DFT results

1. tetragonal Pt₃ThGe [P4mm, tetragonal], (001) surface plane: DFT-r2SCAN r2SCAN molecular adsorption energy of CH₄ -0.19 eV, r2SCAN dissociative adsorption energy of CH₄ (adjacent fragments) 0.29 eV